{"formula": "HfO2 (amorphous, bare surface)", "case": "bis(ethylcyclopentadienyl)ruthenium adsorbed on a full inhibitor layer of (dimethylamino)trimethylsilane (bound by SiMe3(NMe2) → SiC3H9* + C2H6N*; 0.8 per nm²), 1.19 nm² supercell", "xc": "rev-vdW-DF2//r2SCAN+rVV10", "remark": "not checked against measurements; one patch of a glass that a learned potential made", "adsorption energy of the intact molecule, negative when bound [eV]": -0.93}
{"formula": "clean TiN (100) facet", "case": "reaction MoO2(acac)2 → C10H13MoO6* + H* (by C-H scission, with the H going to the surface's N; MoO2(acac)2 = bis(acetylacetonato)dioxomolybdenum), supercell area 1.78 nm², p_gas = 10 Pa", "xc": "transition-state theory on r2SCAN+rVV10", "remark": "this method missed its lab check on sticking probabilities; crowded by its periodic images; the adsorbed molecule has a nearly broken bond; with estimated vibrations", "log10 of the prefactor of the reaction from the adsorbed state in s⁻¹ at 250 °C": 11.5, "log k (base 10, k in s⁻¹) for the surface reaction from the adsorbed state at 250 °C": 2.3}
{"formula": "W (110), bare", "case": "reaction Hf(NMe2)4 → Hf(NMe2)3* + NMe2* (Hf(NMe2)4 = tetrakis(dimethylamido)hafnium) at a full inhibitor layer of aniline (bound by aniline → C6H6N* + ½ H2; 2.7 per nm²), less one molecule per cell,, supercell area 1.48 nm², p_gas = 10 Pa", "xc": "transition-state theory on r2SCAN+rVV10", "remark": "not checked against measurements; from a constrained structure, not a true saddle; the product can fall back, so it assumes a further step that takes 1 s; with estimated vibrations", "log10 of the net rate per site in s⁻¹ at 150 °C, for this reaction in the absence of competing ones": -15.4, "log10 of the net rate per site in s⁻¹ at 250 °C, for this reaction in the absence of competing ones": -16.2, "log10 of the net rate per site in s⁻¹ at 350 °C, for this reaction in the absence of competing ones": -16.8}
{"formula": "a-SiO2 with a surface OH coverage of 4.1 per nm²", "case": "reaction O-[C3H9Si]* + Si(NCO)4 → O-Si(NCO)3* + [C3H9Si]NCO at a full inhibitor layer of (dimethylamino)trimethylsilane (bound by SiMe3(NMe2) + H* → SiC3H9* + C2H7N; 2.8 per nm²), supercell area 1.45 nm², p_gas = 10 Pa", "xc": "transition-state theory on ωB97M-V//r2SCAN+rVV10", "remark": "not checked against measurements; an unconfirmed saddle; one patch of a glass that a learned potential made; the slab has a lower form; with estimated vibrations", "Arrhenius E_a of the reaction from the adsorbed state at 250 °C [eV]": 2.37, "log k (base 10, k in s⁻¹) for the surface reaction from the adsorbed state at 250 °C": -12.8, "log10 of the backward rate constant (s⁻¹) at 250 °C": -10.7, "log10 of the reactive sticking probability at 250 °C": -23.2}
{"formula": "Ru (0001), bare", "case": "reaction C2F3O2* + H2O → CF3COOH + OH* at a full inhibitor layer of CF3COOH (bound by CF3COOH → C2O2F3* + ½ H2; 6.3 per nm²), supercell area 1.57 nm², p_gas = 10 Pa", "xc": "transition-state theory on rev-vdW-DF2//r2SCAN+rVV10", "remark": "r2SCAN+rVV10 missed its lab check on layers' densities and losses; the loss may only thin the layer", "log10 of the net rate per site in s⁻¹ at 150 °C, for this reaction in the absence of competing ones": -1.2, "log10 of the net rate per site in s⁻¹ at 250 °C, for this reaction in the absence of competing ones": -0.9, "log10 of the net rate per site in s⁻¹ at 350 °C, for this reaction in the absence of competing ones": -0.7, "log10 of the net rate per site in s⁻¹ at 450 °C, for this reaction in the absence of competing ones": -0.6}